Computed values

formula & method & vertical position of Rh above the clean surface's outermost atoms [Å] & shift of Rh from its lattice site [Å] & closest rhodium–ruthenium contact distance [Å] & QTAIM charge of Rh [e] & largest shift in a host atom's position [Å] \\
\hline
Rh in place of one Ru atom 4.4 Å below the Ru(10-11) surface & rev-vdW-DF2 & -4.37 & 0.00 & 2.65 & -0.20 & 0.02 \\